Calculations on an O atom (bonded to 2 In, 1 Ga and 1 Zn at 1.90 to 2.30 Å) in low-density non-crystalline InGaZnO4 (mass density 4.75 g/cm³) (undefected host, quenched structure no. 2) with LAK on r2SCAN geometries (remark: such values missed their lab check; a learned potential made the glass) yield a NQCC C_Q for ¹⁷O of -0.92 MHz.